{"compound": "MnRuNiGa", "space_group": "F-43m, #216", "method": "PBEsol+DMFT", "largest long-lived d-shell local moment in the paramagnetic state [μB]": 3.392, "largest unscreened (instantaneous) d-shell local moment [μB]": 3.591}
{"compound": "AuCr4GaS8", "space_group": "F-43m, #216", "system": "neutral V_Cr, 28-atom cell", "method": "PBEsol+DMFT", "remark": "not the ground state", "largest long-lived d-shell local moment in the paramagnetic state [μB]": 3.098, "largest unscreened (instantaneous) d-shell local moment [μB]": 3.316}
{"compound": "CdPtRh2O6", "space_group": "Cmmm, #65", "system": "neutral V_Rh, 30-atom cell", "method": "PBEsol+DMFT", "largest long-lived d-shell local moment in the paramagnetic state [μB]": 0.820, "largest unscreened (instantaneous) d-shell local moment [μB]": 1.560}
{"compound": "Mn3Si", "space_group": "Fm-3m, #225", "system": "Rh_Si, 1 in 8", "method": "PBEsol+DMFT", "largest long-lived d-shell local moment in the paramagnetic state [μB]": 2.753, "largest unscreened (instantaneous) d-shell local moment [μB]": 3.097}
{"compound": "MgZrPd2", "space_group": "Fm-3m, #225", "method": "PBEsol+DMFT", "largest long-lived d-shell local moment in the paramagnetic state [μB]": 0.008, "largest unscreened (instantaneous) d-shell local moment [μB]": 0.703, "quasi-particle mass in units of the bare band mass": 1.008}
{"compound": "Hf3V2Se9Te", "space_group": "P3m1, #156", "system": "Nb_V (next to 6 Se), 1 in 6", "method": "PBEsol+DMFT", "largest long-lived d-shell local moment in the paramagnetic state [μB]": 1.493, "largest unscreened (instantaneous) d-shell local moment [μB]": 2.203}
{"compound": "Nb2Pt9Al", "space_group": "P4/mmm, #123", "system": "neutral V_Pt (site 1 of 4), 24-atom cell", "method": "PBEsol+DMFT", "largest long-lived d-shell local moment in the paramagnetic state [μB]": 0.164, "largest unscreened (instantaneous) d-shell local moment [μB]": 1.704}
{"compound": "L12 TiPt3", "space_group": "Pm-3m, #221", "system": "Zr_Ti, 25% Zr", "method": "PBEsol+DMFT", "largest long-lived d-shell local moment in the paramagnetic state [μB]": 0.114, "largest unscreened (instantaneous) d-shell local moment [μB]": 1.552}